Formula & Space group & Method & Result \\
\hline
orthorhombic TaPd5Pt2 & Pbam, orthorhombic & r2SCAN meta-GGA & mean Bader basin volume (Ta) 12.1 Å³; mean Bader basin volume (Pd) 14.9 Å³; mean Bader basin volume (Pt) 17.5 Å³ \\
cubic Sr2MnFeO6 & Fm-3m, cubic & r2SCAN+U & mean Bader basin volume (Sr) 15.0 Å³; mean Bader basin volume (Mn) 6.6 Å³; mean Bader basin volume (Fe) 6.7 Å³; mean Bader basin volume (O) 11.8 Å³ \\